DFT results

| formula | space group | case | method | remark | result |
|---|---|---|---|---|---|
| trigonal Pt2S2SeTe | P3m1 | nanosheet, 2-layer | PBE+D3(BJ) | doubtful | workfunction 5.70 eV |
| trigonal MgHgZn2S4 | P3m1 | - | DFT (PBEsol) | without LO-TO splitting | highest-frequency Γ mode without LO–TO splitting 381 cm-1 |
| PbO-type iron telluride | - | nanosheet, 2-layer | DFT (PBE) | - | average DOS within approximately ±0.2 eV of the Fermi level 0.641 states/eV per atom; near-E_F spin polarization 8.66 %; largest on-site spin moment 1.982 μ_B |
| SiGeS2Se2 | - | substitutional Sb impurity at the Ge site in a sheet, 25% Sb doping | DFT (PBEsol) | doubtful: the k-mesh, or the interpolation on it, may be too coarse | workfunction 5.31 eV |